formula; symmetry; method; formation enthalpy [eV/atom]
As3SbSi2Zn2; C2; r2SCAN; -0.20
AuSiTh; P-6m2; r2SCAN; -0.85
HfZr3N2; Amm2; r2SCAN; -1.38
La2Y2Rh3; C2/m; r2SCAN; -0.69
BaCrO7P2; P-1; r2SCAN+U; -2.75
TaNi2; I4/mmm; r2SCAN; -0.32
BiGe2Sr5; I4/mcm; PBEsol; -0.72
CuGaSTe; I212121; HSEsol; -0.52
AlMoO7V; Pnma; r2SCAN+U; -2.43
IrSbSm; Pnma; r2SCAN+rVV10; -1.01
Ti4In3; I4/mmm; r2SCAN; -0.24
Ho3Si4Sm2; P21/c; r2SCAN; -0.85